{"compound": "AgMgInSe3", "space_group": "Cm", "method": "r2SCAN+rVV10", "theoretical density [g/cm³]": 4.94, "ΔE vs. competing phases [meV/atom]": 26, "energy of cohesion [eV per atom]": 3.42}
{"compound": "Nb9O21(AsO4)", "space_group": "I-4", "method": "DFT (r2SCAN)", "theoretical density [g/cm³]": 4.59, "ΔE vs. competing phases [meV/atom]": -12, "energy of cohesion [eV per atom]": 6.51}